DFT results

Calculations on titanium niobium iron antimonide (Ti₃NbFe₆Sb₄) [No. 35] with r2SCAN yield a density of 8.03 g/cm³, an energy above competing phases of 131 meV/atom, a cohesive energy of 4.36 eV/atom and a states at Fermi level of 0.35 per eV per atom.
With r2SCAN+rVV10, we obtain for molybdenum selenide (MoSe₃) [No. 71] a density of 4.52 g/cm³, an energy above competing phases of 286 meV/atom and a cohesive energy of 3.81 eV/atom.
With r2SCAN, we obtain for zinc manganese vanadium nitride (Zn₃MnVN₄) [No. 215] a density of 5.21 g/cm³, an energy above competing phases of 339 meV/atom, a cohesive energy of 3.68 eV/atom and a states at Fermi level of 0.34 per eV per atom.
With r2SCAN, we obtain for molybdenum silicide (MoSi₃) [No. 51] a density of 4.90 g/cm³, an energy above competing phases of 164 meV/atom, a cohesive energy of 5.10 eV/atom and a states at Fermi level of 0.22 per eV per atom.
With r2SCAN, we obtain for magnesium tantalum oxide (MgTaO₃) [No. 155] a density of 7.71 g/cm³, an energy above competing phases of 144 meV/atom and a cohesive energy of 6.48 eV/atom.
Calculations on yttrium silicide (Y₉Si₄₆) [No. 150] (nonmagnetic calculation) with r2SCAN yield a density of 3.12 g/cm³, a cohesive energy of 4.87 eV/atom and a states at Fermi level of 0.122 per eV per atom.
With r2SCAN+rVV10, we obtain for TiTeF₈ [No. 14] a density of 3.91 g/cm³, an energy above competing phases of -1 meV/atom and a cohesive energy of 4.42 eV/atom.
With r2SCAN+rVV10, we obtain for vanadium selenide (V₂Se) [No. 129] a density of 6.30 g/cm³, an energy above competing phases of 172 meV/atom, a cohesive energy of 4.73 eV/atom and a states at Fermi level of 0.51 per eV per atom.
Calculations on silver titanium sulfide (Ag₅TiS₄) [No. 2] with r2SCAN+rVV10 yield a density of 6.21 g/cm³, an energy above competing phases of 98 meV/atom, a cohesive energy of 3.73 eV/atom and a states at Fermi level of 0.24 per eV per atom.
Calculations on Si₃PS [No. 12] with r2SCAN+rVV10 yield a density of 2.32 g/cm³, an energy above competing phases of 81 meV/atom and a cohesive energy of 4.43 eV/atom.
With r2SCAN+rVV10, we obtain for GeV₃OS₄ [No. 55] a density of 4.17 g/cm³, an energy above competing phases of 219 meV/atom, a cohesive energy of 4.92 eV/atom and a states at Fermi level of 0.19 per eV per atom.
Calculations on intermetallic NdAlBi₂ [No. 11] with r2SCAN+rVV10 yield a density of 8.18 g/cm³, an energy above competing phases of 42 meV/atom and a states at Fermi level of 0.21 per eV per atom.
With r2SCAN, we obtain for AsP [No. 198] a density of 4.03 g/cm³ and a cohesive energy of 3.04 eV/atom.
With r2SCAN, we obtain for intermetallic NaIn₂Bi [No. 123] a density of 7.10 g/cm³, an energy above competing phases of 68 meV/atom, a cohesive energy of 2.21 eV/atom and a states at Fermi level of 0.44 per eV per atom.
Calculations on akimotoite (MgSiO₃) with r2SCAN yield a density of 3.80 g/cm³, an energy above competing phases of 109 meV/atom and a cohesive energy of 5.94 eV/atom. Experiment gives it a density of 3.807 g/cm³ (ilmenite, 298 K).
Calculations on CaPt₃P₂F₂ [No. 1] with r2SCAN yield a density of 9.39 g/cm³, an energy above competing phases of 384 meV/atom, a cohesive energy of 5.01 eV/atom and a states at Fermi level of 0.25 per eV per atom.